First-principles data

[r2SCAN] Al13Pd2 in P-1: mean interband contribution to Im ε between 800 and 2500 nm = 87.6, mean absorption cross section per unit volume of a small sphere in water at wavelengths from 700 to 1350 nm = 1.65 μm² per μm³, mean absorption cross section per unit volume of a small sphere in water at wavelengths from 400 to 700 nm = 6.6 μm² per μm³
[r2SCANh] TiHf2O6 in Pbcn: calculated band gap Eg = 4.80 eV
[rev-vdW-DF2] Bi2Ca2O2Se3 in C2/m: net magnetization = 0.00 Bohr magnetons per atom
[derived from AMSET without the carriers' screening of phonons (r2SCAN's bands fitted to HSE06's, with spin-orbit coupling), and from the phonons' Boltzmann equation (r2SCAN+rVV10)] BaP4Te2 in Pnma: maximum n-type thermoelectric figure of merit at 600 K (κL scaled from 300 K) = 0.187
[r2SCAN] LaNi4Au8 in I4/mmm: density = 14.98 g/cm^3, E_compound − E_competing phases = 42 meV/atom, cohesive energy = 4.06 eV atom⁻¹, N(EF) = 0.49 per eV per atom
[HSE06] GaTe in R3m: calculated band gap Eg = 1.04 eV [measured: GaTe (layered, C2/m): band gap = 1.8 eV (0 K)]
[r2SCAN] La2OSeF2 in R-3m: ΔHf = -3.77 eV atom⁻¹
[the bands' velocities (r2SCAN, with PBEsol's spin-orbit correction)] Mo2TaC2 in R-3m: plasma energy ħω_p calculated with r2SCAN, including any SOC shift = 5.61 eV